DFT results

crystal & symmetry & system & method & remark & result \\
\hline
silver mercury indium sulfide (AgHg₂InS₄) & #8 & substitutional aluminum impurity at the mercury site (site 1 of 2), 1 out of 8 & HSE06 hybrid DFT & - & calculated widest band gap in the vicinity of the Fermi level 0.606 eV; calculated E_gap (HOMO-LUMO) 0.000 eV \\
lead tin sulfide (Pb₅SnS₆) & #10 & (110) face, 10.8 Å thin film & TASK & - & calculated bandgap 1.45 eV \\
Rb2NiF5 & P4/mmm & Ba substituting for Rb, 1 in 8 & DFT (PBEsol) & doubtful & substitutional energy -3.21 eV \\
intermetallic BaAu₂Sn & #194 & substitutional lead impurity at the tin site, 1 out of 8 & r²SCAN+SOC & - & N(E) within ~0.4 eV of EF 0.468 states/eV per atom \\
GaBNP & - & Zn substituting for Ga in a sheet, 1 in 8 & HSE06 hybrid DFT & doubtful & workfunction 5.56 eV \\
intermetallic Mo₂IrPt₅ & #38 & - & HSE06 hybrid DFT & - & N(E) within ~0.4 eV of EF 0.519 states/eV per atom \\
titanium nitride (Ti₆N₅) & #12 & neutral nitrogen self-interstitial, 33-atom simulation cell & r2SCAN meta-GGA & - & N(E) within ~0.4 eV of EF 0.415 states/eV per atom \\
intermetallic BaAu & #62 & (100) face, 4.1 Å thin film & DFT (PBEsol) & - & surface energy γ 0.63 J/m^2 \\
intermetallic Ti₂MoPd & #225 & (110) face, 4.4 Å thin film & HSE12s & - & workfunction 4.25 eV \\
intermetallic TaRuRhGa & #119 & (100) face, 8.2 Å thin film & DFT (PBEsol) & - & surface energy γ 2.62 J/m^2 \\
cation-ordered rock-salt lithium orthoniobate & - & substitutional tin impurity at the niobium site, 1 out of 4 & DFT (PBEsol) & - & net magnetic moment of the simulation cell (spin only) 0.999 Bohr magnetons; maximum spin magnetic moment on a single atom 0.163 Bohr magnetons \\
intermetallic Fe₄PtNi₃ & #123 & substitutional palladium impurity at the nickel site (site 1 of 3), 1 out of 12 & SevenNet-l3i5 (machine-learned potential) & - & substitutional energy -0.16 eV \\
GaB₂P₂Sb & #156 & - & HSE06 hybrid DFT & - & calculated widest band gap in the vicinity of the Fermi level 0.922 eV; calculated E_gap (HOMO-LUMO) 0.922 eV \\
CuB4O7 & Cmcm & Ge substituting for B (site 2 of 2), 1 in 16 & SOGGA & doubtful: it includes the strain energy of another functional's geometry & substitutional energy 3.33 eV \\
cadmium mercury selenide (Cd₂HgSe₃) & #146 & neutral cadmium monovacancy (site 2 of 2), 24-atom simulation cell & HSE06 hybrid DFT & - & calculated E_gap (HOMO-LUMO) 0.000 eV \\
UNI & #129 & isolated sheet, 2-layer & LDA+U & - & E_vac − E_VBM 5.06 eV \\
Ru4Ni3PtAl8 & I4/mmm & - & r2SCAN meta-GGA & - & mean atomic volume 12.8 Å^3/atom \\
ordered Na₀.₅Li₀.₅CaInF₆ & #143 & - & PBEsol+D3(BJ) & doubtful: it includes the strain energy of another functional's geometry & enthalpy of formation -3.08 eV per atom \\
wurtzite-stannite Ag₂ZnSiS₄ & - & - & PET-OMat-S+D3(BJ) (machine-learned potential) & - & G_VRH 20.43 GPa; modulus of elasticity (Hill average) 55.61 GPa; highest Γ-point phonon frequency of the simulation cell 527.1 1/cm; polycrystalline Poisson's ratio ν (Hill average) 0.361; longitudinal sound speed in the polycrystalline material 4.593 km s⁻¹; aggregate shear-wave velocity VS 2.141 km s⁻¹ \\
ordered In₀.₂Ga₀.₈P₀.₄Sb₀.₆ & #160 & - & DFT (PBEsol) & - & mean atomic volume 26.1 Å^3/atom \\
intermetallic Ru₄IrNiAl₄ & #99 & - & HSE06 hybrid DFT & doubtful: it includes the strain energy of another functional's geometry & enthalpy of formation -0.61 eV per atom \\
intermetallic Mg₄Pd₂Ag₃ & #164 & substitutional zinc impurity at the magnesium site (next to 7 Ag, 4 Mg and 3 Pd), 1 out of 16 & DFT (PBEsol) & - & substitutional energy 0.28 eV \\
copper aluminum phosphide (Cu₅AlP) & #123 & neutral hydrogen interstitial, 28-atom simulation cell & HSE06 hybrid DFT & - & N(E) within ~0.4 eV of EF 0.208 states/eV per atom \\
intermetallic Sr₂PtAl & #160 & neutral platinum monovacancy, 28-atom supercell, elemental reference states & DFT (PBEsol) & - & defect formation enthalpy ΔHf 2.92 eV \\